Computed values

clean Cu(111), MoCl5 adsorbed on a full inhibitor layer of acetylacetone (enol) (bound by Hacac → C5H7O2* + ½ H2; 2.7 per nm²), less one molecule per cell,, 1.48 nm² cell, gas at 10 Pa by transition-state theory on rev-vdW-DF2//r2SCAN+rVV10 (remark: not checked against measurements; with estimated vibrations) → log10 of the equilibrium fractional coverage of the molecular (non-dissociated) precursor state at 400 °C, ignoring its reactions 0.0
reaction TiCpCl3* → TiCl3* + (Cp)* on Al-terminated Al3Ti(110) by RPBE//rev-vdW-DF2 (remark: this method puts whole depositions too far uphill) → reaction energy E_rxn, non-interacting separate adsorbates 0.08 eV
appearance of Cl⁺ from gaseous SiCl2(SH) under electron impact (co-products: SiCl(SH) + 2 e⁻) by r2SCAN-D4//ωB97X-D3(BJ) (remark: not checked against measurements) → reaction threshold energy from thermochemistry at 0 K 16.12 eV
low quartz (SiO2), silicon monovacancy (VSi), charge -3, spin 1/2, about C1 symmetry, nucleus: Si with 4 O at 1.61 to 1.64 Å, 1.61 Å from the atom with the most spin by DD-PBE0 on HSE06 geometries (remark: HSE06, which gave the structure, may spread the hole too far) → ∫(ρ↑ − ρ↓) dV over the atom's Voronoi cell 0.001 electrons
*Ta(CH3)Cl2 → *Ta(CH3)Cl + *Cl on TaSi2(10-12) (Si-terminated) by harmonic transition-state theory on r2SCAN+rVV10//rev-vdW-DF2 (remark: the same calculation in rev-vdW-DF2 missed its lab check on barriers) → lg(k_rev/s⁻¹) at 300 °C, site-normalised, unit coverages 7.6
isolated neutral Zn–Ir diatomic system, lowest electronic state found, relative to the separate atoms by scalar-relativistic LDA (remark: not checked against measurements) → interaction energy at a separation of 0.35 Å 8028.6 eV, interaction energy at a separation of 0.4 Å 5445.9 eV, interaction energy at a separation of 0.45 Å 3826.3 eV, interaction energy at a separation of 0.5 Å 2749.8 eV, interaction energy at a separation of 0.6 Å 1445.4 eV, interaction energy at a separation of 0.7 Å 785.9 eV
Rh [Fm-3m], unsupported (110) film with a thickness of 1.21 nm, made, 9 atomic layers, with 9.8 O atoms/nm² adsorbed in an ordered layer on the top face, 300 K, current along [1-10] by RPBE on rescaled r2SCAN geometries (remark: not checked against measurements; functionals differ widely on its moments) → width-normalized ballistic conductance 23.8 G₀/nm, ballistic conductance per unit cross-sectional area 1.51 ×10¹⁵ S/m², Sharvin conductance per unit area relative to the bulk value 0.667, conductivity relative to bulk at the same constant relaxation time 0.436, ballistic conductance normalized to the clean-film value in the same crystallographic direction 0.899
MeOH adsorbed on bare Mo(110), coverage 0.89 per nm², intact by r2SCAN+rVV10 (remark: this method missed its lab check; at best metastable, as a reacted form is lower in r2SCAN+rVV10) → adsorption energy E_ads (negative = exothermic) -0.97 eV